Simulation summary

[transition-state theory on optB88-vdW//r2SCAN+rVV10] clean Mo(110) surface, MoO2Cl2 adsorbed on a full inhibitor layer of pinacolborane (bound by HBpin → BC6H12O2* + ½ H2; 2.6 per nm²), 1.54 nm² supercell (remark: not checked against measurements; its electronic state is in doubt; the adsorbed precursor is ionized, so this holds only at about one per cell; with estimated vibrations): Arrhenius parameter Ea of molecular desorption at 400 °C = 0.98 eV, log10 k_des (k_des in s⁻¹) for desorption of the intact molecule at 250 °C = 7.0, log10 k_des (k_des in s⁻¹) for desorption of the intact molecule at 400 °C = 9.1, log10 k_des (k_des in s⁻¹) for desorption of the intact molecule at 550 °C = 10.4
[transition-state theory on optB88-vdW//r2SCAN+rVV10] CoSi2(111) terminating in a Si-Co-Si sandwich layer, without adsorbates, tetrakis(dimethylamido)hafnium adsorbed on a full inhibitor layer of butanethiol (bound by BuSH → C4H9S* + H*; 3.6 per nm²), 1.10 nm² supercell (remark: not checked against measurements; with estimated vibrations): Arrhenius parameter Ea of molecular desorption at 250 °C = 1.01 eV, log10 k_des (k_des in s⁻¹) for desorption of the intact molecule at 150 °C = 7.0, log10 k_des (k_des in s⁻¹) for desorption of the intact molecule at 250 °C = 9.4, log10 k_des (k_des in s⁻¹) for desorption of the intact molecule at 350 °C = 10.9